First-principles data

crystal & space group & case & method & remark & result \\
\hline
Pd4Au5 & - & (001) film, about 12 Å thick ({100} on the underlying cubic axes), with Ag for the outermost Au & HSE12 & - & electron work function 4.77 eV \\
In3PAs2 & #6 & - & PET-OMat-S (machine-learned potential) & - & V/N 28.6 Å3/atom \\
Ba3LaAu4 & #123 & neutral gold on the lanthanum site, 32-atom supercell, referenced to the pure elements & DFT (r2SCAN) & doubtful & energy of formation 1.57 eV \\
MgRuSi4 & #69 & neutral native silicon interstitial, 24 atoms per supercell & DFT (PBEsol) & doubtful: the cell, or its vacuum, may be too small for this result & density of electronic states g(E) within roughly 0.4 eV on either side of the Fermi level 0.243 states/eV per atom \\